Calculated properties

LDA predicts that CuIn3P2S2 (space group No. 115) (remark: without LO-TO splitting) has a highest phonon wavenumber at q = 0 (without LO–TO splitting) of 346 1/cm.